Calculated properties

formula & symmetry & case & functional & remark & result \\
\hline
gas-phase ion-pair dissociation e⁻ + AlH(CF$_3$) → Al(CF$_3$)⁺ + H⁻ + e⁻ & - & - & ωB97M-V//ωB97X-D3(BJ) & not checked against measurements & thermochemical threshold at 0 K 9.57 eV \\
zinc-blende SiGe & F-43m & Ga on Si's site next to interstitial H, an ordered alloy, charge 0 & r²SCAN & such values missed their lab check; one k-point can split like atoms by about 0.3 eV & initial-state Si 2p BE shift vs. pristine bulk (one atom, 4.2 Å from defect center) -0.07 eV; initial-state chemical shift of the Ge 2p binding energy with respect to the defect-free host, averaged over 2 atoms located 4.3 Å from the center of the defect 0.06 eV; initial-state chemical shift of the Si 2p binding energy with respect to the defect-free host, averaged over 2 atoms located 4.3 Å from the center of the defect -0.05 eV \\
monoclinic HfO2 & P21/c & Cr on Hf's site, charge +2, spin 1, about C1 symmetry & PBEsol on HSE06 geometries & a lower, rearranged state exists; not a gapped ground state in this method & spin population summed over all Cr atoms 1.02 electrons; spin population summed over all Hf atoms 0.00 electrons; spin population summed over all O atoms 0.98 electrons \\
gaseous TaF5(py)⁺ & - & doublet, cation of: pentafluoro(pyridine)tantalum & ωB97X-D3(BJ) & - & zero-point energy correction 2.735 eV \\
CH$_3$CH$_2$CH$_2$C* → CH$_3$CH$_2$CHC* + H* on Ni(111) & - & - & rev-vdW-DF2 & this method missed its lab check & transition-state energy relative to the adsorbed reactant 0.76 eV \\
α-cristobalite SiO$_2$(101) slab terminated by 4.9 single Si–OH groups per nm² of surface & - & etch step (*NH)(*O)2SiF + CH3F(g) → (*NH)(*O)SiF2 + *OCH3 (CH3F breaking the Si-O back bond; NH in place of one of the site's O neighbours), 1.63 nm² cell & HSE06-D3(BJ)//r2SCAN+rVV10 & r2SCAN+rVV10 missed its lab check on barriers & activation energy E$_a$ with respect to the adsorbed reactant state 3.56 eV; E(TS) − E(separated reactants) 3.15 eV; reverse barrier 2.05 eV \\
the reaction Mo(C6H6)(CO)3* → Mo(cyclo[CCHCHCHCHCH])(CO)3* + H* on Mo(110) precovered with 11.4 O per nm² & - & 1.75 nm² cell & optB88-vdW//rev-vdW-DF2 & the same calculation in rev-vdW-DF2 missed its lab check on clean surfaces' barriers; the layer rearranges into a higher form than its reference, and a lower one may exist; the layer has a lower arrangement that the search missed & transition-state energy relative to the adsorbed reactant 1.87 eV \\
overlayer of N atoms on the mixed Mo/Si termination of tetragonal MoSi$_2$(110) & - & 1.25 nm² cell & rev-vdW-DF2 & not checked against measurements; the surface itself rearranges; at best metastable in rev-vdW-DF2; lies above a mixture of thinner and denser layers in rev-vdW-DF2; may be far too high, as forms that rebuild the surface were set aside & average formation energy per adsorbate at a coverage of 11.2 nm⁻², relative to gas-phase N$_2$ -0.46 eV \\
adlayer of atomic Si on Si-terminated PtSi(011) (axes b < a < c) & - & 1.58 nm² cell & rev-vdW-DF2 & lies above a mixture of thinner and denser layers in rev-vdW-DF2 & φ (coverage 2.5 nm⁻²) 4.95 eV; q$_{Bader}$ per adsorbate (average, 2.5 nm⁻²) 0.25 e; φ (coverage 5.1 nm⁻²) 4.71 eV; q$_{Bader}$ per adsorbate (average, 5.1 nm⁻²) 0.27 e \\
reduced-density amorphous InGaZnO$_4$ (ρ = 5.24 g cm⁻³) & - & O atom (bonded to 1 In and 2 Ga at 1.83 to 2.28 Å), defect-free, quenched sample 7 & LAK on r2SCAN geometries & such values missed their lab check; a learned potential made the glass & ¹⁷O QCC (C_Q) -4.14 MHz \\
a-In–Ga–Zn–O with cation ratio In:Ga:Zn = 2:1:2 & - & O atom (bonded to 1 In and 3 Zn at 1.95 to 2.20 Å), defect-free, quenched sample 3 & LAK on r2SCAN geometries & such values missed their lab check; a learned potential made the glass; the sign means little, as η is near 1 & ¹⁷O QCC (C_Q) 1.87 MHz \\
(110)-oriented silicon with hydrogen surface termination outside the reaction site & - & band of the Si-H stretch of SiH3 bonded to Ge (2 modes per cell) at the reacting site after the step SiH4(g) → SiH3* + H* (at two bonded surface atoms (bare Ge and bare Ge)), 1.3 nm² cell & rev-vdW-DF2 & the product may have lower forms & average length of the bonds undergoing the stretching vibration 1.497 Å \\
the aqueous reaction H2O + In(OH)2(AsH2)(H2O) → AsH3 + In(OH)3(H2O) & - & undissociated molecules at 1 mol/L in pure water, no explicit solvent & r2SCAN-D4/SMD//B3LYP-D4 & checked against only a few measurements & ΔG$_{rxn}$ at 25 °C 41.3 kJ mol⁻¹ \\
monoclinic ZrO2 & P21/c & Y on Zr's site next to interstitial H, charge 0, C1 symmetry, local vibrational mode: the highest of 2, mainly a stretch of O-H & RPBE at r2SCAN's lattice & - & harmonic frequency 3478 cm^-1 \\
a-TiO$_2$ slab with 4.1 surface OH per nm² & - & reaction O-[C4H12NSi]* + HfCl4 → O-HfCl3* + [C4H12NSi]Cl* at a full inhibitor layer of bis(dimethylamino)dimethylsilane (bound by SiMe2(NMe2)2 + H* → SiC4H12N* + C2H7N; 2.0 per nm²), less one molecule per cell,, 1.46 nm² cell & rev-vdW-DF2//r2SCAN+rVV10 & not checked against measurements; one patch of a glass that a learned potential made & ΔE, separated reactants → adsorbed products -0.58 eV \\
MgO & Fm$\bar{3}$m & vacancy on the Mg sublattice ($\mathrm{V_{Mg}}$), charge +1, spin 3/2, about C2v symmetry, nucleus: Mg with 6 O at 2.06 to 2.13 Å, 2.12 Å from the atom with the most spin, mean of 2 alike & r2SCAN on HSE06 geometries & HSE06, which gave the structure, may spread the hole too far; the isotropic part lacks core polarization & ²⁵Mg isotropic hyperfine coupling constant 1.21 MHz; anisotropic ²⁵Mg hyperfine coupling constant b (A∥ = a + 2b) 0.05 MHz \\
TiSi$_2$ & Fddd & Cr on Ti's site at the stacking fault on (001), with a shift of 1/4[110], axes b < a < c & r²SCAN & not checked against measurements & ΔE$_{seg}$ (site adjacent to the fault plane, nearest position, negative = segregation favored) -0.037 eV; segregation energy at the lowest-energy site near the fault (negative = bound) -0.057 eV \\
zinc blende GaP & F$\bar{4}$3m & vacancy on the P sublattice ($\mathrm{V_{P}}$), charge +2, spin 1/2, about C3v symmetry, nucleus: P with 4 Ga at 2.35 to 2.37 Å, 5.77 Å from the atom with the most spin, mean of 6 alike & r2SCAN on HSE06 geometries & this charge is never the stable one; the isotropic part lacks core polarization & isotropic ³¹P hyperfine coupling constant 14.1 MHz; b(³¹P) (A∥ = a + 2b) 1.30 MHz \\
interstitial H near the interface of HfO2 on In-terminated InP(001) & - & 0.1 Å into the amorphous HfO2 from interface 2, the lower cation-terminated (001) face of InP against HfO2, bonded to 1 O at charge +1, bonded to 1 O at charge -1 & r²SCAN & one site in one model; one charge is only metastable; includes a wider rearrangement of the stack; the H stays a proton, with its electrons on the stack's own atoms; the same calculation in HSE06 missed its lab check & energy of the +1/-1 transition level relative to the valence-band edge of InP 1.18 eV \\
reaction MoCp(NH)* → Mo(Cp)* + NH* on Mo/N-terminated β-Mo2N(001) & - & - & harmonic transition-state theory on RPBE//rev-vdW-DF2 & - & log10 k$_{fwd}$ (s⁻¹) at 200 °C 2.7; log10 k$_{fwd}$ (s⁻¹) at 300 °C 4.6; log10 k$_{fwd}$ (s⁻¹) at 400 °C 5.9; log10 of the site-normalized backward rate constant in s⁻¹ at unit coverages, 300 °C 8.0 \\
SiO$_2$ on (110) silicon & - & Si dangling bond (backed by three Si, a centre of the Pb family) near the interface, 0.9 Å into the Si from interface 1, total charge 0, reaction: Si• + H2 → Si-H + H & RPBE + transition-state theory with a kT/h prefactor & one path at one site in one model; the released atom ends up bonded, not free; the same calculation in HSE06 missed its lab check & log₁₀ of the forward reaction rate (s⁻¹) including zero-point energy at 125 °C 0.8; log₁₀ of the forward reaction rate (s⁻¹) including zero-point energy at 400 °C 6.0; log10 of the ZPE-corrected reverse rate constant in s⁻¹ at 125 °C 2.7; log10 of the ZPE-corrected reverse rate constant in s⁻¹ at 400 °C 7.1 \\
the reaction cyclo[C(C(CH3)2)CHCHC(CH3)CHCH]* + O* → cyclo[C(C(CH2)(CH3))CHCHC(CH3)CHCH]* + OH* on Ru(0001) & - & - & rev-vdW-DF2 & this method missed its lab check & activation barrier from reactants adsorbed at infinite separation 1.48 eV \\
the aqueous cleavage of the Si-N bond of Si(OH)3-NHSiH3 (a cluster model of silicon nitride) by water (helped by ethylenediamine) & - & 3 further explicit waters, etchant at 1 mol/L, associative path & ωB97M-V/C-PCM//B3LYP-D4 & this method missed its lab check & Gibbs free energy of the reactant complex relative to the separated reactants at 25 °C 6.9 kJ mol⁻¹; activation free energy ΔG‡ from the isolated reactants to TS1 at 25 °C (H transfer with formation of the Si-O bond) 50.7 kJ mol⁻¹; Gibbs free energy of the first intermediate (adduct) relative to the separated reactants at 25 °C 39.4 kJ mol⁻¹; free energy of the hydrogen-transfer transition state TS2 with respect to the isolated reactants at 25 °C 67.1 kJ mol⁻¹; ΔG of the second intermediate vs. separated reactants (adduct, 25 °C) 25.1 kJ mol⁻¹; ΔG(TS3, Si–N cleavage) vs. separated reactants at 25 °C 24.8 kJ mol⁻¹ \\
CH$_3$CH$_2$CH$_2$CH$_3$* → CH$_3$CH$_2$CH$_2$CH$_2$* + H* on N/Ti-terminated TiN(100) & - & - & r2SCAN+rVV10//rev-vdW-DF2 & not checked against measurements & ΔE$_r$ (each adsorbed species calculated separately) 0.83 eV \\
the reaction Ir(CH2CHCH2)* → Ir(CH2CHCH)* + H* on Ir(211) & - & - & harmonic transition-state theory on RPBE//rev-vdW-DF2 & - & log10 k$_{fwd}$ (s⁻¹) at 200 °C 7.1; log10 k$_{fwd}$ (s⁻¹) at 300 °C 8.1; log10 k$_{fwd}$ (s⁻¹) at 400 °C 8.8; log10 of the site-normalized backward rate constant in s⁻¹ at unit coverages, 300 °C 5.7 \\
gas-phase reaction [TaI5]2 → 2 TaI5 & - & - & r2SCAN-D4//PBE0-D3(BJ) & not checked against measurements & dissociation enthalpy at 298 K 40.0 kJ mol⁻¹ \\
Si$_2$N$_2$O (amorphous, surface groups per nm²: 1.7 NH$_2$, 3.4 OH, 3.4 NH) & - & etch step (*NH)2(*O)Si(OH) + HF(g) + H2O(g) → (*NH)(*O)SiF(OH) + *NH2 + H2O(g) (HF breaking the Si-N back bond, with H2O as the proton's relay), at the Si that starts bonded to O at 1.62, O at 1.66, N at 1.70 and N at 1.73 Å, whose 1.73 Å bond breaks, 1.18 nm² cell & r2SCAN+rVV10 & not checked against measurements; one patch of a glass that a learned potential made; one site of one small amorphous model; the surface is metastable, as it has a lower form & co-adsorption energy of the two reactant molecules (negative if bound) -1.45 eV; ΔE$_{rxn}$ (separated reactants → separated products, best site found) -1.30 eV \\
bixbyite In2O3 & Ia-3 & Si on In's site, S6-symmetric In site, charge +1, no free-carrier scattering, 1e20 defects/cm³ & PBEsol (partly with r2SCAN force constants) + T-matrix and Boltzmann transport & the same calculation in r2SCAN missed its lab check on dopants that give free carriers; the defect's scattering is probably a little low & mean phonon relaxation rate due to defect scattering at 0.5 THz 0.019 ns⁻¹; mean phonon relaxation rate due to defect scattering at 1 THz 0.30 ns⁻¹; mean phonon relaxation rate due to defect scattering at 1.5 THz 1.6 ns⁻¹; mean phonon relaxation rate due to defect scattering at 2 THz 5.5 ns⁻¹; mean phonon relaxation rate due to defect scattering at 3 THz 35 ns⁻¹; mean phonon relaxation rate due to defect scattering at 4 THz 60 ns⁻¹ \\
NiAl & Pm-3m & Ru on Al's site & optB86b-vdW on r2SCAN geometries & not checked against measurements & Ru impurity formation energy, referenced to bulk Ru and bulk Al 2.09 eV \\
InGaZnO4 (R3m) with Sc on 25% of the Zn sites (3.1×10²¹ cm⁻³) & - & crystal with Ga and Zn in separate layers, periodic array of neutral dopants, at the undoped r2SCAN lattice, no spin-orbit coupling & r²SCAN & not checked against measurements; the valence band edge is ill-defined & shift on doping of the fourth-lowest level into which the valence band edge splits 5.648 eV; spectral weight of the fourth-lowest level into which the valence band edge splits 8.0 % \\
ZB GaAs & - & interstitial O atom ($\mathrm{O_{i}}$), charge -2, no free-carrier scattering, 1e20 defects/cm³ & r2SCAN + T-matrix and Boltzmann transport & this method missed its lab check on dopants that give free carriers; the defect's scattering is probably a little low & phonon thermal conductivity degradation (T = 300 K) 46 %; increase in inverse thermal conductivity at room temperature 20 m K/kW \\
TiN(001)/a-HfO$_2$/TiN(001) stack with 5.2 extra O atoms per nm² & - & Hf atom (bonded to 7 O at 2.03 to 2.82 Å; 3.0 Å from the defect's centre; 2.8 Å into the amorphous HfO2 from the electrode's outer plane) at F on N's site (in the electrode's outer plane) in a stack & PBEsol ΔSCF on r2SCAN geometries & atoms' shifts narrowly missed their lab check; one small model of the interface; the stack has a lower, rebuilt form; includes a wider rearrangement of the stack; atoms move off their sites; the shift's zero is unsure by a few tenths of an eV; the frozen core made Hf's shifts 21% too large in test molecules & ΔE$_B$(Hf 4f) relative to the mean E$_B$ 3 to 5.5 Å from the metal in amorphous HfO$_2$ without the defect 0.26 eV; initial-state Hf 4f binding-energy shift with respect to the mean peak position 3–5.5 Å from the metal in amorphous HfO$_2$ without the defect 0.53 eV; final-state component of the Hf 4f CLS vs. the mean line in defect-free a-HfO$_2$ at 3–5.5 Å from the metal -0.27 eV \\